Computed values

NaAlTe2 (space group I4/mcm), +1.5% uniaxial strain along [100] by PET-OMAD-S (machine-learned potential) -> energy difference ΔE with respect to the unstrained lattice 0.126 meV/atom, tension-positive uniaxial stress 0.111 GPa
Cd2STe (space group Cm), +3% biaxial strain in the (010) plane by DFT (PBEsol) -> energy difference ΔE with respect to the unstrained lattice 11.60 meV/atom, avg. in-plane stress (+ = tension) 2.236 GPa
orthorhombic MgN2Si, +1.2% uniaxial strain along [010] by PBE+D3(BJ) -> energy difference ΔE with respect to the unstrained lattice 1.017 meV/atom, tension-positive uniaxial stress 2.582 GPa
Co2PdPtSi4 (space group Pm, no. 6), -3% uniaxial strain along [010], other dimensions held by MACE-MPA-0 (machine-learned potential) -> energy difference ΔE with respect to the unstrained lattice 8.512 meV/atom, tension-positive uniaxial stress -7.098 GPa
Ag3Au3Sn2 (space group Amm2, no. 38), -2.4% biaxial strain in the (001) plane by MACE-MPA-0 (machine-learned potential) -> energy difference ΔE with respect to the unstrained lattice 4.099 meV/atom, avg. in-plane stress (+ = tension) -1.399 GPa
ordered Si0.25Ge0.75O2 (space group Immm, no. 71), +3% biaxial strain in the (001) plane, other dimensions held by DFT (PBEsol) -> energy difference ΔE with respect to the unstrained lattice 32.66 meV/atom, avg. in-plane stress (+ = tension) 18.51 GPa
Cd3Hg2S2Te3 (space group Cm), +3% biaxial strain in the (001) plane, other dimensions held by PET-OMat-S (machine-learned potential) -> energy difference ΔE with respect to the unstrained lattice 14.22 meV/atom, avg. in-plane stress (+ = tension) 2.191 GPa
LiMg14BiO16 (space group P4/mmm), +1% biaxial strain in the (001) plane by PET-OMat-S (machine-learned potential) -> energy difference ΔE with respect to the unstrained lattice 1.684 meV/atom, avg. in-plane stress (+ = tension) 2.560 GPa
GeO4Th (space group I41/a, no. 88), -0.75% biaxial strain in the (001) plane by PET-OMat-S (machine-learned potential) -> energy difference ΔE with respect to the unstrained lattice 1.373 meV/atom, avg. in-plane stress (+ = tension) -2.254 GPa
CdSb (space group Pbca, no. 61), -1.5% biaxial strain in the (001) plane by MACE-MPA-0+D3(BJ) (machine-learned potential) -> energy difference ΔE with respect to the unstrained lattice 3.137 meV/atom, avg. in-plane stress (+ = tension) -1.165 GPa
AuCoLi2Mg4 (space group R-3m, no. 166), -2.4% uniaxial strain along [0001] by MACE-MPA-0 (machine-learned potential) -> energy difference ΔE with respect to the unstrained lattice 3.002 meV/atom, tension-positive uniaxial stress -2.438 GPa
Ba2Bi2O2Se3 (space group C2/m), -0.75% uniaxial strain along [010] by DFT (PBEsol) -> energy difference ΔE with respect to the unstrained lattice 0.351 meV/atom, tension-positive uniaxial stress -0.527 GPa
HgCdSe2 (space group P3m1), +1.5% shear strain between [1-100] and [0001] by DFT (PBEsol) -> energy difference ΔE with respect to the unstrained lattice 0.235 meV/atom, shear stress 0.174 GPa
ordered MoSe1.25Te0.75 (space group Pm, no. 6), -1.5% biaxial strain in the (001) plane by SevenNet-0+D3(BJ) (machine-learned potential) -> energy difference ΔE with respect to the unstrained lattice 5.344 meV/atom, avg. in-plane stress (+ = tension) -2.636 GPa
WMo3 (space group P2/m), -1.2% uniaxial strain along [001] by DFT (PBEsol) (remark: doubtful) -> energy difference ΔE with respect to the unstrained lattice 2.533 meV/atom
O2Ti (space group P3121, no. 152), +1% biaxial strain in the (0001) plane by Buckingham (force field) -> energy difference ΔE with respect to the unstrained lattice 0.478 meV/atom, avg. in-plane stress (+ = tension) 0.352 GPa
Al2Ga2InSb5 (space group Imm2, no. 44), +1% biaxial strain in the (100) plane by DFT (PBEsol) -> energy difference ΔE with respect to the unstrained lattice 1.856 meV/atom, avg. in-plane stress (+ = tension) 1.018 GPa
Mg3ZnO4 (space group Pm-3m), +2% biaxial strain in the (001) plane by PET-OMat-S (machine-learned potential) -> energy difference ΔE with respect to the unstrained lattice 6.081 meV/atom, avg. in-plane stress (+ = tension) 4.716 GPa
GaAlNAs (space group P3m1), -2.4% biaxial strain in the (0001) plane, other dimensions held by PET-MAD-S 1.6 (machine-learned potential) -> energy difference ΔE with respect to the unstrained lattice 13.16 meV/atom, avg. in-plane stress (+ = tension) -5.584 GPa
MoTaW2 (space group P2/m, no. 10), +2% uniaxial strain along [010], other dimensions held by SevenNet-0 (machine-learned potential) -> energy difference ΔE with respect to the unstrained lattice 6.530 meV/atom, tension-positive uniaxial stress 6.237 GPa
LaLuO3 (space group P3m1, no. 156), -1.6% biaxial strain in the (0001) plane by DFT (PBE) -> energy difference ΔE with respect to the unstrained lattice 6.640 meV/atom, avg. in-plane stress (+ = tension) -4.451 GPa
BeLiP (space group P4/nmm, no. 129), +1.5% biaxial strain in the (001) plane by DFT (LDA) -> energy difference ΔE with respect to the unstrained lattice 3.199 meV/atom, avg. in-plane stress (+ = tension) 2.679 GPa
MoSeTe (space group P-6m2, no. 187), -1% biaxial strain in the (0001) plane by rev-vdW-DF2 -> energy difference ΔE with respect to the unstrained lattice 2.795 meV/atom, avg. in-plane stress (+ = tension) -1.887 GPa
SSn3Te2 (space group P-3m1, no. 164), -2% uniaxial strain along [0001] by SevenNet-0 (machine-learned potential) -> energy difference ΔE with respect to the unstrained lattice 0.859 meV/atom, tension-positive uniaxial stress -0.432 GPa